Calculated properties

Crystal & Case & Method & Remark & Result \\
\hline
bare Ga$_2$O$_3$(010) in its β phase & ordered monolayer of the carboxylic acid C13H26O2 (R-COOH → RCOO* + H*, R = dodecyl, H* on a surface anion) & rev-vdW-DF2 & not checked against measurements; the uncoated surface has a lower, rebuilt form; a small difference, which magnifies errors & reaction energy per additional molecule as coverage goes from 1.46 to 2.91 nm⁻² (negative if favourable) -2.8 eV; reaction energy per additional molecule as coverage goes from 2.91 to 4.37 nm⁻² (negative if favourable) -3.1 eV \\
EtOH adsorbed on hydroxylated α-Al2O3(0001), with 5.1 terminal OH and 5.1 bridging OH per nm² & coverage 0.73 per nm², intact & r2SCAN+rVV10 & not checked against measurements; a bond of the surface opens & E$_{slab}$+ads − E$_{slab}$ − E$_{ads}$,free -1.25 eV \\
amorphous Ga-Zn oxide (Ga:Zn = 5:1) & Ga atom (bonded to 5 O; 3.59 Å from the defect) at an O vacancy holding two H (charge 0; as two H on metals; the missing O was bonded to 3 Ga; nearest metals Ga at 1.9 Å, Ga at 2.1 Å, Ga at 2.6 Å, Ga at 3.0 Å and Ga at 3.4 Å) & r2SCAN meta-GGA & such values missed their lab check; a learned potential made the glass & ⁷¹Ga quadrupole coupling C_Q (eQV_zz/h) 19.3 MHz; quadrupolar asymmetry parameter η$_Q$ 0.76 \\
fivefold-coordinated site on ScF$_3$(100) & top Sc atom (originally bonded to 5 F) carrying 1 SCH3 (the surface has 1 F fewer), periodic surface cell, 1.62 nm² in area & r2SCAN+rVV10 & includes a rearrangement of the surface & Bader partial charge on the scandium atom 2.23 e; total ligand charge by Bader partitioning -0.57 e; Δz(Sc), outward positive 0.02 angstrom; bond length from the Sc atom to its nearest bonded surface atom 2.00 angstrom; number of surface atoms still bonded to the Sc atom 5 \\